- MnFe$_{5}$B$_{3}$ (Cmcm, no. 63): r2SCAN volume 9.4 Å³ per atom
- Ir$_{2}$VO$_{7}$ (P$\bar{1}$, no. 2): r²SCAN+rVV10 volume 10.4 Å³ per atom
- La2V2Ge3 (C2/m): r2SCAN volume 22.4 Å³ per atom
- LuMn4Si2 (P42/mnm): r2SCAN volume 15.4 Å³ per atom